{"compound": "Mg4Sb2O9", "space_group": "P-3c1", "method": "HSE06 hybrid DFT", "computed band gap [eV]": 4.82}